First-principles data

According to rev-vdW-DF2//r2SCAN+rVV10, the reaction O-H* + O-BCl2* → (O)2BCl* + HCl (later ligand exchange; following O-H* + BCl3 → O-BCl2* + HCl; the grafted B is bonded to one O of the surface) on OH-terminated α-Al$_2$O$_3$(0001) with a bridging-OH coverage of 15.3 per nm² (1.37 nm² surface cell) (remark: not checked against measurements) has an overall reaction energy to separated products, best site found of -0.21 eV.
At the rev-vdW-DF2 level, the elementary step *CH$_3$I → *CH$_3$ + *I on tetragonal-phase MoSi$_2$(110) with mixed Mo/Si termination (remark: not checked against measurements) shows a reaction energy relative to isolated adsorbed species, without coadsorbate interactions of -0.97 eV.
According to rev-vdW-DF2//r2SCAN+rVV10, the reaction O-H* + O-Al(NMe2)2* → (O)2Al(NMe2)* + HNMe2 (later ligand exchange; following O-H* + Al(NMe2)3 → O-Al(NMe2)2* + HNMe2; the grafted Al is bonded to one O and one OH of the surface) on amorphous SiO$_2$ with a surface OH density of 4.1 nm⁻² (1.45 nm² supercell) (remark: not checked against measurements; one patch of a glass that a learned potential made) has a ΔE$_{rxn}$,sep at the best site found of 0.63 eV.
According to optB88-vdW//rev-vdW-DF2, AlI$_4$(ads) → AlI$_3$(ads) + I(ads) on Al/Cu-terminated η2-CuAl(001) in the b < c < a axis setting (remark: this method puts whole depositions too far uphill) has a reaction energy relative to isolated adsorbed species, without coadsorbate interactions of -0.11 eV.
At the r2SCAN+rVV10//rev-vdW-DF2 level, RuCl2(CO)2(a) → RuCl2(CO)(a) + CO(a), RuAl(110), Al/Ru termination (remark: this method puts whole depositions too far uphill; the slab's lower magnetic state isn't used) shows a reaction energy relative to isolated adsorbed species, without coadsorbate interactions of 0.15 eV.
According to rev-vdW-DF2, the reaction AlH(CH3)2* → AlH(CH3)* + CH3* on Al/Ni-terminated NiAl(110) precovered with 3.0 Me-amd per nm² (1.64 nm² cell, Me-amd: N,N'-dimethylacetamidinate) (remark: this method puts whole depositions too far uphill) has a reaction energy relative to isolated adsorbed species, without coadsorbate interactions of -0.40 eV.
According to r2SCAN+rVV10//rev-vdW-DF2, the decomposition of adsorbed MoP(PF$_3$) to adsorbed MoP and PF$_3$ over the Mo/N-terminated (001) surface of β-Mo$_2$N (remark: this method puts whole depositions too far uphill) has a reaction energy relative to isolated adsorbed species, without coadsorbate interactions of 0.43 eV.
According to rev-vdW-DF2//r2SCAN+rVV10, the reaction SiCl3* → SiCl2* + Cl* (decomposition of an adsorbed fragment; the group's Cl moves to a surface Ge atom that is bonded to its site, and its Si atom bonds to a surface Ge atom that is bonded to its site) at neighbouring atoms of two dimers in one row (Ge-SiCl3 and Ge-Cl) on otherwise adsorbate-free Ge(001)-(2×1) (2.56 nm² surface cell) (remark: not checked against measurements; a state with two lone dangling bonds may have a lower, spin-polarized form) has an energy of reaction of 0.56 eV.
According to RPBE//rev-vdW-DF2, the reaction Cu(dmap)2* → Cu(dmap)* + dmap* on Al-terminated θ-CuAl2(001) precovered with 10.9 O per nm² (1.83 nm² cell, dmap: 1-dimethylamino-2-propoxide) (remark: this method puts whole depositions too far uphill; the surface itself rearranges; the layer rearranges into a higher form than its reference, and a lower one may exist; an adsorbed state may be short-lived; it may split as it lands; the layer rearranges into a lower form than its reference; the layer has a lower arrangement that the search missed) has a reaction energy relative to isolated adsorbed species, without coadsorbate interactions of -2.21 eV.
According to HSE06-D3(BJ)//r2SCAN+rVV10, the etch step (*N)(*O)2Si(NH2) + HCl(g) → (*N)(*O)SiCl(NH2) + *OH (HCl breaking the Si-O back bond) on amorphous Si$_2$N$_2$O with NH$_2$, OH and NH surface densities of 1.7, 3.4 and 3.4 nm⁻², respectively (fourfold-coordinated Si, initially 1.63/1.64 Å from its O neighbors and 1.71/1.72 Å from its N neighbors, 1.63 Å bond dissociates, 1.18 nm² simulation cell) (remark: not checked against measurements; its edge-sharing tetrahedra may be unusually reactive; one patch of a glass that a learned potential made; one site of one small amorphous model; the surface is metastable, as it has a lower form) has a relative energy of the product (separated reactants = 0) of 0.16 eV.
At the rev-vdW-DF2 on r2SCAN+rVV10 geometries level, the reaction Si-O + H2S → Si-SH + H-O of one molecule with one Si-O bond in Si$_{32}$P$_4$O$_{74}$ model of phosphosilicate glass with one phosphorus atom per eight silicon atoms (mean value for 3 representative bonds) (remark: the same calculation in r2SCAN+rVV10 missed its lab check on reaction energies; the glass is a bond-switching model) shows an energy of the product minus that of the free molecule plus the empty glass of 1.25 eV.
At the optB88-vdW//rev-vdW-DF2 level, cyclo[C(O)CCH$_2$CH$_2$CHCCH$_2$CH$_2$]* + O* → cyclo[C(O)CCHCH$_2$CHCCH$_2$CH$_2$]* + OH* on Pt(111) (remark: not checked against measurements) shows a reaction energy relative to isolated adsorbed species, without coadsorbate interactions of -0.42 eV.
At the rev-vdW-DF2 level, H loss from SiHF* to give SiF* and H* on the Si-terminated (210) facet of HfSi (axis convention b < c < a) (remark: not checked against measurements) shows a reaction energy relative to isolated adsorbed species, without coadsorbate interactions of 0.29 eV.
According to rev-vdW-DF2, cyclo[C(CH$_2$CH$_3$)CH(O)CHCHCH]_ads → cyclo[C(CHCH$_3$)CH(O)CHCHCH]_ads + H_ads at the rhodium (100) surface (remark: not checked against measurements) has a reaction energy relative to isolated adsorbed species, without coadsorbate interactions of -0.13 eV.
At the HSE06-D3(BJ)//r2SCAN+rVV10 level, the reaction Sn (adatom) + Si (top layer) → Sn (top layer) + Si (adatom) (an adatom's exchange into the top layer) on clean strained-Si (001) surface (2×1, +1.5% in-plane strain) (2.44 nm² surface cell) (remark: not checked against measurements; its electronic state is in doubt) shows an energy of reaction of 0.19 eV.
At the r2SCAN on r2SCAN+rVV10 geometries level, the reaction Si-O + HCl → Si-Cl + H-O of one molecule with one Si-O bond in a-Hf$_2$Si$_2$O$_5$N$_2$ (at one 1.6 Å bond picked for a low transition state and for a low product, with the attacked Si bonded to 3 O and 1 N, and the leaving O to 1 Si and 1 Hf at an angle of 137° to the bond) (remark: the same calculation in r2SCAN+rVV10 missed its lab check on reaction energies; a learned potential made the glass; other bonds change too; the search is unsure in glasses with a metal; the attacked bond doesn't fully break) shows an energy of the product minus that of the free molecule plus the empty glass of 0.19 eV.
According to RPBE//r2SCAN+rVV10, the reaction H* + H* → H2(g) (recombinative desorption) at two bonded surface atoms (Ga-H and Sb-H) on otherwise clean GaAs(110) surface (1.35 nm² surface cell) (remark: not checked against measurements) has a net reaction energy to the desorbed, separated products of -0.45 eV, a ΔE(ads. products), pre-desorption reaction energy of -0.37 eV and a desorption energy E$_{des}$ (gaseous product) of -0.09 eV.
At the optB88-vdW//rev-vdW-DF2 level, SiH$_2$I$_2$(ads) → SiH$_2$I(ads) + I(ads) on Si-terminated PtSi(011), axes b < a < c, at an F precoverage of 5.1 nm⁻² (surface cell area 1.58 nm²) (remark: not checked against measurements; it may split as it lands) shows a reaction energy relative to isolated adsorbed species, without coadsorbate interactions of 0.05 eV.
According to optB88-vdW//rev-vdW-DF2, CH$_3$C(CH$_2$)NCCHN(ads) → CH$_3$C(CH)NCCHN(ads) + H(ads) on CoSi$_2$(110) with mixed Co/Si termination (remark: not checked against measurements) has a reaction energy relative to isolated adsorbed species, without coadsorbate interactions of -0.07 eV.
At the optB88-vdW//rev-vdW-DF2 level, the splitting of surface-bound Al(N(CH$_3$)$_2$)F into adsorbed Al(N(CH$_3$)$_2$) and one fluorine adatom on a Ni$_2$Al$_3$(10$\bar{1}$1) slab terminated by aluminum (remark: this method puts whole depositions too far uphill) shows a reaction energy relative to isolated adsorbed species, without coadsorbate interactions of 0.09 eV.
At the r2SCAN+rVV10//rev-vdW-DF2 level, the reaction Zr(CH3)2Cp2* → Zr(cyclo[CCHCHCHCH])(CH3)2(Cp)* + H* on Al-terminated D023-ZrAl3(110) (remark: this method puts whole depositions too far uphill) shows a reaction energy relative to isolated adsorbed species, without coadsorbate interactions of -0.34 eV.
According to HSE06-D3(BJ)//r2SCAN+rVV10, the reaction Br* + H* → HBr(g) (recombinative desorption) at facing atoms of two dimer rows (Ge-Br and Sn-H) on otherwise adsorbate-free Ge(001)-(2×1) (2.56 nm² surface cell) (remark: not checked against measurements) has a net reaction energy to the desorbed, separated products of 1.42 eV, a ΔE(ads. products), pre-desorption reaction energy of 0.94 eV and a desorption energy E$_{des}$ (gaseous product) of 0.49 eV.
At the optB88-vdW//rev-vdW-DF2 level, the reaction MoH2* + H* → MoH* + H2* on Si-terminated Mo5Si3(110) (remark: this method puts whole depositions too far uphill) shows a reaction energy relative to isolated adsorbed species, without coadsorbate interactions of 0.91 eV.
At the r2SCAN on r2SCAN+rVV10 geometries level, the reaction Al-O + CH3OH → Al-OCH3 + H-O of one molecule with one Al-O bond in a-LaAlO$_3$ (at a representative 1.72 Å Al–O bond, with the attacked Al coordinated by 4 O, and the leaving O by 1 Al and 2 La at 127° and 127° to that bond) (remark: the same calculation in r2SCAN+rVV10 missed its lab check on reaction energies; a learned potential made the glass; other bonds change too; the search is unsure in glasses with a metal; the molecule splits at another bond first; the attacked bond doesn't fully break) shows an energy of the product minus that of the free molecule plus the empty glass of 2.49 eV.
According to optB88-vdW//rev-vdW-DF2, the reaction Ti(CH3NCH2)(N(CH3)2)* → Ti(N(CH3)2)* + CH3NCH2* on Si/Ti-terminated Ti5Si3(0001) (remark: this method puts whole depositions too far uphill; the program warned about an electronic state) has a reaction energy relative to isolated adsorbed species, without coadsorbate interactions of 0.48 eV.
At the rev-vdW-DF2//r2SCAN+rVV10 level, the reaction O-TiCl3* + H2O → O-TiCl2(OH)* + HCl (co-reactant's ligand exchange; following O-H* + TiCl4 → O-TiCl3* + HCl; the grafted Ti is bonded to one O and one OH of the surface) on anatase TiO$_2$(001) surface hydroxylated with 4.7 singly coordinated (terminal) OH per nm² (1.28 nm² surface cell) (remark: not checked against measurements) shows a reaction energy from separated reactants to separated products, best site found of -0.34 eV.
At the RPBE//rev-vdW-DF2 level, the reaction Hf(MeCp)2* → Hf(cyclo[C(CH2)CHCHCHCH])(MeCp)* + H* on Hf/N-terminated HfN(100) (remark: this method puts whole depositions too far uphill; an adsorbate's ring lies on the surface, and has nearly left its metal) shows a reaction energy relative to isolated adsorbed species, without coadsorbate interactions of -0.65 eV.
According to RPBE//rev-vdW-DF2, HCOOH(ads) → CHOH(ads) + O(ads) on chd-precovered (1.3 nm⁻²) Ru(0001) (1.59 nm² cell, chd: 1,3-cyclohexadiene) (remark: not checked against measurements; an adsorbed state may be short-lived; the search may have missed a lower arrangement of the layer) has a reaction energy relative to isolated adsorbed species, without coadsorbate interactions of -0.26 eV.
According to HSE06-D3(BJ)//r2SCAN+rVV10, the ligand transfer F* + AlCl2(CH3) → Cl* + AlFCl(CH3), which hands Cl to a top La atom (originally bonded to 9 F) on LaF$_3$(0001) surface (1.33 nm² surface cell) (remark: not checked against measurements; other bonds change too) has an E$_{rxn}$, isolated reactants to isolated products of -0.41 eV, an energy of reaction from the isolated reactants to the adsorbed products, without desorption of -2.90 eV and a desorption energy of the product molecule of 2.49 eV.
At the RPBE//r2SCAN+rVV10 level, the etch step *TaOCl + *Cl → TaOCl2(g) (the Ta is an adatom, and takes Cl from the terrace) on Ta(110) with a terrace Cl density of 0.8 per nm² (1.23 nm² surface cell) (remark: not checked against measurements) shows a reaction energy with the adsorbed products as the final state of 0.89 eV and a reaction energy with the product kept adsorbed in its lowest-energy geometry found of 0.30 eV.
According to optB88-vdW//rev-vdW-DF2, the transfer of one hydrogen atom from HCOOH* to the surface, leaving HCOO*, on Ir(211) initially covered with 1.6 EtCp groups/nm² (surface cell area 1.82 nm²) (remark: not checked against measurements) has a reaction energy relative to isolated adsorbed species, without coadsorbate interactions of -1.20 eV.
According to rev-vdW-DF2, SiH$_3$Cl* → SiH$_3$* + Cl* on Ni/Si-terminated NiSi(111) with 2.6 preadsorbed PF$_3$ per nm² (surface cell area 1.16 nm²) (remark: not checked against measurements; an adsorbed state may be short-lived) has a reaction energy relative to isolated adsorbed species, without coadsorbate interactions of -1.43 eV.